Computed values

HSEsol run on ordered PbS0.5Se0.25Te0.25 (P4mm, tetragonal) finished: computed band gap = 0.68 eV
PBEsol run on Y5AgSe2S2 (C2/m, monoclinic) finished: formation energy = -1.65 eV/atom